First-principles data

intermetallic AuCuSn₂ in P-3m1, #164 / SevenNet-0 (machine-learned potential) / B_0 75 GPa
MoGeSi in C2/m, #12 / DFT (PBEsol) / B_0 199 GPa